With r2SCAN meta-GGA, we obtain for an O atom (bonded to 1 In and 2 Ga; 2.73 Å from the defect) at interstitial H (charge -1; as H on metal; nearest metals Zn at 1.6 Å, Ga at 1.8 Å, Ga at 2.7 Å, In at 3.1 Å and Ga at 3.3 Å) in InGaZnO4 in the amorphous phase (remark: not checked against measurements; a learned potential made the glass; usually not the lowest form at this charge; without the cell's charged background, about 0.2 eV higher per unit of positive charge; with the core hole its sign may differ) an initial-state O 1s core-level binding energy shift relative to the O average in the defect-free film of -0.15 eV and an O 1s binding energy shift without final-state effects, relative to the same atom in the absence of the defect of -0.18 eV.